Computed values

We ran DFT (r2SCAN) on monoclinic VWCu2 (P21/m) and found that its crystal density is 11.45 g/cm^3, its formation energy ΔE_cp relative to the most competing phases is 28 meV per atom and its Fermi-level density of states is 0.51 per eV per atom.
When orthorhombic In (Fddd) (ISPIN = 1) is calculated with DFT (r2SCAN), the crystal density is 7.07 g/cm^3, the atomisation energy per atom is 2.41 eV atom⁻¹ and the Fermi-level density of states is 0.448 per eV per atom. In experiments on In (A6, tetragonal, I4/mmm), the density is 7.28 g/cm³ (x-ray). In experiments on In (I4/mmm), the cohesive energy is 2.6 eV per atom (sublimation energy).